OFR2 run on rhombohedral SbSe2 (space group R-3m, #166) (remark: doubtful: it includes the strain energy of another functional's geometry) finished: formation energy from the elements = -0.17 eV per atom
N12 run on La2GaTe (space group P4/mmm) finished: formation energy from the elements = -0.95 eV per atom
rVV10 run on monoclinic C18H8O4 (space group P21/c, #14) finished: formation energy from the elements = -0.19 eV per atom
PET-OMat-S (machine-learned potential) run on Nb2Mn (space group P-3m1) finished: formation energy from the elements = -0.02 eV per atom
PBEsol run on cubic ZrAuCuIn (space group F-43m, #216) finished: formation energy from the elements = -0.37 eV per atom
r2SCAN run on orthorhombic Zr3Pt4Ge4 (space group Immm, #71) finished: formation energy from the elements = -0.89 eV per atom
PBEsol run on trigonal Mo3MnIn2C2 (space group P3m1, #156) finished: formation energy from the elements = -0.07 eV per atom
WC run on rhombohedral CuNbO3 (space group R-3, #148) (remark: doubtful: it includes the strain energy of another functional's geometry) finished: formation energy from the elements = -1.91 eV per atom